| Crystal | Symmetry | Theory | Result | experiment |
|---|---|---|---|---|
| La3Mo14O30 | P-1 | r²SCAN | crystallographic density Dx 7.10 g/cm^3; ΔE vs. competing phases -12 meV atom⁻¹; E_coh 6.11 eV atom⁻¹ | - |
| ordered In1.5Al0.5O3 | R-3 | r2SCAN+rVV10 | crystallographic density Dx 6.62 g/cm^3; ΔE vs. competing phases 23 meV atom⁻¹; E_coh 5.13 eV atom⁻¹ | - |
| N16TaY7Zr8 | P-1 | r²SCAN | crystallographic density Dx 7.07 g/cm^3; ΔE vs. competing phases 36 meV atom⁻¹; E_coh 6.87 eV atom⁻¹; DOS(EF) 0.25 per eV per atom | - |
| NNbZr | P4/nmm | r²SCAN | crystallographic density Dx 7.59 g/cm^3; ΔE vs. competing phases 41 meV atom⁻¹; DOS(EF) 0.46 per eV per atom | - |
| Nb2S | P4/nmm | r2SCAN+rVV10 | crystallographic density Dx 7.03 g/cm^3; ΔE vs. competing phases 33 meV atom⁻¹; E_coh 6.33 eV atom⁻¹; DOS(EF) 0.68 per eV per atom | - |
| strontium aluminum niobate | Fm-3m | r2SCAN+rVV10 | crystallographic density Dx 5.54 g/cm^3; ΔE vs. competing phases -67 meV atom⁻¹; E_coh 6.52 eV atom⁻¹ | - |
| In2LaRu | Cmcm | r²SCAN | crystallographic density Dx 8.39 g/cm^3; ΔE vs. competing phases -18 meV atom⁻¹; E_coh 4.28 eV atom⁻¹; DOS(EF) 0.40 per eV per atom | - |
| CoF48Fe15Rb16 | Fmmm | r2SCAN+U | crystallographic density Dx 4.53 g/cm^3; ΔE vs. competing phases 0 meV atom⁻¹ | - |
| LiY12Co6 | Im-3 | r²SCAN | crystallographic density Dx 5.06 g/cm^3; ΔE vs. competing phases 37 meV atom⁻¹; E_coh 4.21 eV atom⁻¹; DOS(EF) 0.94 per eV per atom | - |
| AgAlO8Si3 | P-1 | r²SCAN | crystallographic density Dx 3.40 g/cm^3; ΔE vs. competing phases 16 meV atom⁻¹; E_coh 6.07 eV atom⁻¹ | - |
| Ni9InSb2 | P4/mmm | r²SCAN | crystallographic density Dx 9.77 g/cm^3; ΔE vs. competing phases 36 meV atom⁻¹; E_coh 4.18 eV atom⁻¹; DOS(EF) 0.36 per eV per atom | - |
| Cu2GeS4Sr | I-42m | r²SCAN | crystallographic density Dx 4.23 g/cm^3; ΔE vs. competing phases 48 meV atom⁻¹; E_coh 4.06 eV atom⁻¹ | Cu2GeS4Sr (trigonal): density 4.12 g/cm³ (calculated from X-ray cell) |
| Zr6N5 | C2/m | r²SCAN | crystallographic density Dx 7.08 g/cm^3; ΔE vs. competing phases 6 meV atom⁻¹; E_coh 7.07 eV atom⁻¹; DOS(EF) 0.40 per eV per atom | - |
| Ni3(AsO4)2 | Cmce | r²SCAN | crystallographic density Dx 5.56 g/cm^3; ΔE vs. competing phases -26 meV atom⁻¹; E_coh 4.58 eV atom⁻¹ | Ni3(AsO4)2 (monoclinic, P21/c): density 5.37 g/cm³ |
| zinc titanium nitride | Pna21 | r²SCAN | crystallographic density Dx 4.90 g/cm^3; ΔE vs. competing phases -57 meV atom⁻¹; E_coh 5.00 eV atom⁻¹ | - |
| MgSe3Zn2 | Cc | r2SCAN+rVV10 | crystallographic density Dx 4.59 g/cm^3; ΔE vs. competing phases 18 meV atom⁻¹; E_coh 3.23 eV atom⁻¹ | - |
| BiPd2Te3 | P-3m1 | r²SCAN | crystallographic density Dx 8.67 g/cm^3; ΔE vs. competing phases 19 meV atom⁻¹; E_coh 3.20 eV atom⁻¹; DOS(EF) 0.52 per eV per atom | - |
| orthorhombic strontium stannate | Pnma | r2SCAN+rVV10 | crystallographic density Dx 6.43 g/cm^3; ΔE vs. competing phases -53 meV atom⁻¹; E_coh 5.36 eV atom⁻¹ | density 6.434 g/cm³ (perovskite, from unit-cell volume) |
| CuNi2Zr2 | Immm | r²SCAN | crystallographic density Dx 7.82 g/cm^3; ΔE vs. competing phases 39 meV atom⁻¹; E_coh 5.25 eV atom⁻¹; DOS(EF) 0.74 per eV per atom | - |
| B2CoMo2 | Immm | r²SCAN | crystallographic density Dx 8.93 g/cm^3; ΔE vs. competing phases -8 meV atom⁻¹; E_coh 6.13 eV atom⁻¹; DOS(EF) 0.52 per eV per atom | - |
| Ti5Ge4 | Pnma | r²SCAN | crystallographic density Dx 6.12 g/cm^3; ΔE vs. competing phases -22 meV atom⁻¹; E_coh 5.06 eV atom⁻¹; DOS(EF) 0.52 per eV per atom | - |
| Hf3SnO8 | P-1 | r2SCAN+rVV10 | crystallographic density Dx 9.37 g/cm^3; ΔE vs. competing phases 39 meV atom⁻¹; E_coh 7.21 eV atom⁻¹ | - |
| Ti3Sn7O20 | Cmmm | r²SCAN | crystallographic density Dx 6.18 g/cm^3; ΔE vs. competing phases 30 meV atom⁻¹; E_coh 5.40 eV atom⁻¹ | - |
| Zr5Sn3O | P63/mcm | r²SCAN | crystallographic density Dx 7.74 g/cm^3; ΔE vs. competing phases 13 meV atom⁻¹; E_coh 5.71 eV atom⁻¹; DOS(EF) 0.55 per eV per atom | - |
| Rh3Y | P63/mmc | r2SCAN+rVV10 | crystallographic density Dx 9.75 g/cm^3; ΔE vs. competing phases -8 meV atom⁻¹; E_coh 6.03 eV atom⁻¹; DOS(EF) 0.80 per eV per atom | - |
| GeMgO6Te | P312 | r2SCAN+rVV10 | crystallographic density Dx 5.53 g/cm^3; ΔE vs. competing phases 3 meV atom⁻¹; E_coh 4.69 eV atom⁻¹ | - |
| AlSiY | Cmcm | r²SCAN | crystallographic density Dx 4.07 g/cm^3; ΔE vs. competing phases -10 meV atom⁻¹; E_coh 4.79 eV atom⁻¹; DOS(EF) 0.28 per eV per atom | - |
| Li2Zn2Mo3O12 | P-1 | r2SCAN+U | crystallographic density Dx 4.03 g/cm^3; ΔE vs. competing phases 15 meV atom⁻¹ | - |
| Sr13Ir2 | P-1 | r²SCAN | crystallographic density Dx 3.45 g/cm^3; ΔE vs. competing phases 11 meV atom⁻¹; E_coh 2.64 eV atom⁻¹; DOS(EF) 0.73 per eV per atom | - |
| HfO24Sr8Ti7 | I4mm | r2SCAN+U | crystallographic density Dx 5.43 g/cm^3; ΔE vs. competing phases 10 meV atom⁻¹ | - |
| Cd16N32Si15Tc | P1 | r²SCAN | crystallographic density Dx 5.97 g/cm^3; ΔE vs. competing phases 57 meV atom⁻¹; E_coh 4.51 eV atom⁻¹ | - |
| ScHf3Si4 | Pm | r²SCAN | crystallographic density Dx 8.40 g/cm^3; ΔE vs. competing phases 13 meV atom⁻¹; E_coh 6.07 eV atom⁻¹; DOS(EF) 0.41 per eV per atom | - |